Calculations on Y3Fe2Si3 (Cmcm) with r²SCAN yield a formation energy per atom of -0.64 eV atom⁻¹. With r²SCAN, we obtain for DyGaSb2 (Cmcm) a formation energy per atom of -0.69 eV atom⁻¹. Calculations on BaYCuSe3 (Cmcm) with r²SCAN yield a formation energy per atom of -1.85 eV atom⁻¹. With r²SCAN, we obtain for Sr2Cu3Ga (P6/mmm) a formation energy per atom of -0.14 eV atom⁻¹. Calculations on HgBO2 (P2_1/c) with r²SCAN+rVV10 yield a formation energy per atom of -1.73 eV atom⁻¹. Calculations on calcium orthotellurate (R3) with r²SCAN yield a formation energy per atom of -2.59 eV atom⁻¹. With r²SCAN, we obtain for NaEuMo2O8 (P-3m1) a formation energy per atom of -2.39 eV atom⁻¹. With r²SCAN, we obtain for cristobalite-type boron arsenate (I-4) a formation energy per atom of -1.82 eV atom⁻¹. Calculations on CsCr2S2 (I4/mmm) with GGA-PBE yield a formation energy per atom of -0.70 eV atom⁻¹. With r²SCAN, we obtain for Al(OH)F2 (C2) a formation energy per atom of -2.92 eV atom⁻¹. Calculations on lithium orthotantalate (Pmn2_1) with r²SCAN yield a formation energy per atom of -2.67 eV atom⁻¹. Calculations on LiAl(SO4)2 (Cm) with PBE0 yield a formation energy per atom of -1.94 eV atom⁻¹. With r²SCAN, we obtain for LiPbF3 (R3c) a formation energy per atom of -2.79 eV atom⁻¹. With r²SCAN, we obtain for Mn3GaN3 (Cm) a formation energy per atom of -0.43 eV atom⁻¹. Calculations on NiMn3S6 (P-31c) with r²SCAN yield a formation energy per atom of -0.77 eV atom⁻¹. With GGA-PBE, we obtain for NaBa2BrF4 (P4/mmm) a formation energy per atom of -3.18 eV atom⁻¹.